formula	symmetry	method	volume per atom [Å^3/atom]
trigonal BaCaAu2As2	P-3m1	PBEsol	24